Calculated properties

Q: What does PBEsol give for RuIrPtNiAl4 [Pmmm]?
A: The mean separation ⟨d⟩ between iridium and its 14 closest neighbors is 2.757 Å.